Calculated properties

| compound | space group | case | theory | remark | formation energy with Fermi level in mid gap [eV] |
|---|---|---|---|---|---|
| iridium diphosphide (IrP₂) | P2₁/c, #14 | vacant iridium site, under the most favorable growth conditions for the defect | r²SCAN with HSE06 band edges | further charges may be stable | 4.86 |